{"formula": "TiZr₂S₃Se₃", "case": "Sn at the Zr position (next to 3 S and 3 Se) in a sheet, substitution level 1/6", "xc": "HSE06", "remark": "doubtful: it includes the strain energy of another functional's geometry", "substitution energy [eV]": 4.21}
{"formula": "Co4Pt", "sg": "I4/m", "xc": "HSE06", "density of states within about 0.2 eV of the Fermi level [states/eV per atom]": 0.235, "spin polarisation near the Fermi level [%]": -15.96, "largest spin moment on one atom [μB]": 2.132}
{"formula": "BaMoF6", "case": "(11-20) film, about 11 Å thick (on the ordered crystal's own axes)", "xc": "PBEsol", "net moment [μB/atom]": 0.25}
{"formula": "monoclinic V₃MgO₄F₄", "sg": "Pm, monoclinic", "case": "neutral O vacancy (site 3 of 4), 24-atom simulation cell", "xc": "HSE06", "theoretical widest gap near the Fermi level [eV]": 0.990, "theoretical gap between filled and empty levels [eV]": 0.990, "net spin moment of the cell [μB]": 12, "largest spin moment on one atom [μB]": 2.099}
{"formula": "tetragonal cobalt aluminum germanide (Co₂AlGe)", "sg": "P4/mmm, tetragonal", "case": "In at the Ge position, substitution level 1/8", "xc": "r2SCAN+rVV10", "remark": "doubtful: it includes the strain energy of another functional's geometry", "substitution energy [eV]": -0.99}
{"formula": "monoclinic calcium magnesium selenide (CaMg₅Se₆)", "sg": "C2/m, monoclinic", "case": "(010) surface, t_film = 17.6 Å", "xc": "HSE06", "ionization energy [eV]": 5.59}
{"formula": "tetragonal Ba-Ag-Zn compound BaAg₄Zn₄ (101) surface", "sg": "I4/m, tetragonal", "case": "t_film = 8.1 Å", "xc": "SG4", "density of states within about 0.2 eV of the Fermi level [states/eV per atom]": 0.413}
{"formula": "YNbSn", "sg": "P4/nmm", "case": "(100) surface, 4.2 Å film", "xc": "HISS", "remark": "doubtful: it includes the strain energy of another functional's geometry", "surface energy [J/m2]": 1.63}